DFT results

DFT-PBEsol predicts that a neutral C vacancy (site 4 of 6) in GeSi6C6Sn in Cm (28-atom cell, from the pure elements) has a formation energy E_f of 3.5 eV. DFT-PBEsol gives a neutral Ge vacancy (site 4 of 4) in SnSi2Ge3 in P-4m2 (24-atom cell, from the pure elements) (remark: doubtful) a formation energy E_f of 1.0 eV. DFT-PBEsol gives a neutral Ni-on-Zr antisite in ZrNbNiP in P21/m (relative to the pure elements, supercell of 32 atoms) a formation energy E_f of 2.7 eV. DFT-r2SCAN gives a neutral H interstitial in Cd2SSe in R3m (48-atom cell, from the pure elements) a formation energy E_f of 1.9 eV. r²SCAN+rVV10 gives neutral interstitial B in ZrMnRh2 in P4/mmm (relative to the pure elements, supercell of 32 atoms) (remark: not the ground state; doubtful: it includes the strain energy of another functional's geometry) a formation energy E_f of 0.4 eV. DFT-PBEsol predicts that the neutral F vacancy (6-fold site) in Cs2MoF5 in P4/mmm (relative to the pure elements, supercell of 32 atoms) has a formation energy E_f of 3.0 eV. PET-MAD-S 1.6 (machine-learned potential) predicts that the neutral Ru vacancy in RuPdSi4 in R-3m (relative to the pure elements, supercell of 24 atoms) has a formation energy E_f of 2.1 eV. OFR2 predicts that a neutral Y vacancy (next to 1 Ge, 2 S and 3 Se) in Y6Ge2Se3S in P-1 (36-atom cell, from the pure elements) (remark: doubtful: it includes the strain energy of another functional's geometry) has a formation energy E_f of 2.2 eV. DFT-HSE06 gives the neutral Se vacancy (next to 2 Sr and 3 Y) in SrYAgSe3 in C2/m (relative to the pure elements, supercell of 36 atoms) a formation energy E_f of 3.5 eV. PET-OMAD-S (machine-learned potential) predicts that the neutral P vacancy (site 2 of 2) in Sn3P4 in R-3m (Sn-rich environment, 28 atoms per supercell) has a formation energy E_f of 0.4 eV. DFT-r2SCAN predicts that the neutral O vacancy in Cs2IrPdO6 in P-3m1 (relative to the pure elements, supercell of 30 atoms) (remark: not the ground state) has a formation energy E_f of 1.7 eV. PET-OMat-S (machine-learned potential) predicts that the neutral Rb vacancy in Rb2Na3Br5 in C2/m (relative to the pure elements, supercell of 30 atoms) has a formation energy E_f of 3.8 eV. DFT-PBEsol predicts that a neutral Pd vacancy (site 4 of 5) in NbPd14Zn in P4/mmm (32-atom cell, from the pure elements) has a formation energy E_f of 1.5 eV. r²SCAN-L gives the neutral Si vacancy (site 1 of 3) in La2Pd3AlSi4 in P-4m2 (relative to the pure elements, supercell of 40 atoms) (remark: doubtful: it includes the strain energy of another functional's geometry) a formation energy E_f of 0.9 eV. PET-OMat-S (machine-learned potential) gives a neutral Cd-on-Ge antisite (next to 6 Cd and 3 Yb) in YbCdGe in P31m (relative to the pure elements, supercell of 27 atoms) a formation energy E_f of 0.0 eV. rev-vdW-DF2 gives a neutral F vacancy (6-fold site) in Rb2PdF5 in P4/mmm (32-atom cell, from the pure elements) (remark: doubtful: it includes the strain energy of another functional's geometry) a formation energy E_f of 2.5 eV. rev-vdW-DF2 predicts that a neutral N interstitial in ScHf3Te8 in C2/m (24-atom cell, from the pure elements) has a formation energy E_f of 0.2 eV. DFT-PBEsol gives a neutral Sn-on-Al antisite (site 1 of 2) in Hf12Al3Sn in P4/mmm (relative to the pure elements, supercell of 32 atoms) a formation energy E_f of -0.1 eV. MACE-MPA-0 (machine-learned potential) predicts that a neutral Mg-on-Al antisite in Mg2TaAlB8 in P6/mmm (relative to the pure elements, supercell of 48 atoms) has a formation energy E_f of 0.1 eV. SevenNet-l3i5 (machine-learned potential) gives the neutral O vacancy in Rb2Sn2O3 in R-3m (relative to the pure elements, supercell of 28 atoms) a formation energy E_f of 3.7 eV. DFT (LDA) gives the neutral Na vacancy in CsNaTlBi in R3m (relative to the pure elements, supercell of 32 atoms) (remark: doubtful: it includes the strain energy of another functional's geometry) a formation energy E_f of 1.3 eV. DFT (LDA) gives a neutral Pt vacancy (next to 1 Ca, 4 Pt, 3 Sn and 3 Y) in CaYPt4Sn2 in P-6m2 (32-atom cell, from the pure elements) (remark: doubtful: it includes the strain energy of another functional's geometry) a formation energy E_f of 1.7 eV. DFT-PBEsol predicts that the neutral At vacancy (next to 1 Mg and 2 Sn) in a sheet of MgSnAt4 (relative to the pure elements, supercell of 36 atoms) has a formation energy E_f of 2.1 eV. BEEF-vdW predicts that a neutral Se vacancy (site 3 of 5) in ZrPt3Se5Te3 in P3m1 (36-atom cell, from the pure elements) (remark: doubtful: it includes the strain energy of another functional's geometry) has a formation energy E_f of 1.4 eV.